learned potential, on a structure that it relaxed and DFT didn't gives a TiCuS2(10-14) slab (R3m, rhombohedral) a CH3 adsorption energy from a machine learning potential (structure relaxed with that potential, not DFT) of 0.83 eV and an E_ads(H) − E_ads(CH3) (ML potential energies and geometry, not DFT-relaxed) of -0.61 eV.